Computed values

compound	symmetry	case	theory	result
PtOsCaSi₂	#119	-	GGA-PBEsol	electronic density of states near the Fermi level (within about 0.2 eV) 0.308 states/eV per atom
Ga₅NAs₃Bi	#160	-	BEEF-vdW	electronic density of states near the Fermi level (within about 0.2 eV) 0.131 states/eV per atom
NbZn2Co	P4/mmm	-	vdW-DF-cx	electronic density of states near the Fermi level (within about 0.2 eV) 0.815 states/eV per atom; avg. Fermi velocity v_F 3.793 10⁵ m/s
CuPd₃Pt₂	#123	uniaxial ε_[100] = +1.6%, ε_⊥ = 0	HSE	electronic density of states near the Fermi level (within about 0.2 eV) 0.930 states/eV per atom